Simulation summary

* monoclinic Ti₅NaSe₈ in C2/m, no. 12, neutral Se vacancy (site 3 of 4), vs. pure elements, 28 atoms/cell: r²SCAN+SOC (remark: doubtful: it includes the strain energy of another functional's geometry) ΔEf 3.5 eV